DFT-PBEsol gives the band of the O-H stretch of hydrogen-bonded OH bonded to Si (3 modes per cell) at the reacting site before the step O-H* + HfCl4 → O-HfCl3* + HCl on α-quartz SiO2(10-10) with 7.6 vicinal silanols per nm² (1.3 nm² cell) an average length of the stretching bonds of 1.002 Å.